Simulation summary

C7H13N3O5 in P21 | r2SCAN + spin-orbit coupling | valence-band spin-splitting energy: 0.00 meV | SOC-induced conduction-band spin splitting: 0.00 meV
CaAg6O8 in Fm-3m | r²SCAN | enthalpy of formation: -0.57 eV atom⁻¹
GaAg4Mg3 in Immm | r²SCAN | lightness (L*): 90 | a* coordinate in CIELAB color space: 0.00 | CIELAB b* (+ yellow, − blue): 1 | CIELAB chroma C*: 1
CoRuAsO6 in P-31c | r2SCAN+U | mean Bader basin volume V_Bader of Co: 9.4 Å³ | mean Bader basin volume V_Bader of Ru: 9.9 Å³ | mean Bader basin volume V_Bader of As: 5.9 Å³ | mean Bader basin volume V_Bader of O: 11.4 Å³